Simulation summary

When the reaction BH3 → BH2* + H* (dissociative adsorption) on clean Pt(111) (1.07 nm² supercell) is calculated with r²SCAN+rVV10 (remark: not checked against measurements; its electronic state is in doubt; other bonds change too), the reaction energy with the separated reactants as the zero of energy, to the product is -3.21 eV. We ran rev-vdW-DF2 on the NH2* + O* -> NH* + OH* step on the Si-terminated Mo5Si3(110) slab (remark: not checked against measurements) and found that its Δ_rE for separately adsorbed species is 0.51 eV. When the reaction BCl* → B* + Cl* (decomposition of an adsorbed fragment; the group's Cl moves to a surface Ge atom that is bonded to its site) bridging neighbouring atoms of two dimers in one row (Si and Si) on otherwise clean 2×1 surface of fully strained Si0.5Ge0.5(001) on Si, in-plane strain −2.0% (2.36 nm² supercell) is calculated with RPBE//r²SCAN+rVV10 (remark: not checked against measurements; one random arrangement of the alloy; the reference surface relaxed to a lower form), the reaction energy to the product at the most stable site found is 0.36 eV. We ran PBE0-D3(BJ) on r²SCAN+rVV10 geometries on the reaction Al-N + H2S → Al-SH + H-N of one molecule with one Al-N bond in a-AlN (one site picked for a low TS, d(Al–N) = 1.84 Å, CN(attacked Al) = 4 N, CN(leaving N) = 4 Al, ∠Al–N–Al = 87°, 119°, 125° to the bond) (remark: the same calculation in r2SCAN+rVV10 missed its lab check on reaction energies; a learned potential made the glass; other bonds change too; the search is unsure in glasses with a metal; the attacked bond doesn't fully break) and found that its Δ_rE relative to the infinitely separated molecule and glass, negative if exoergic is 0.01 eV.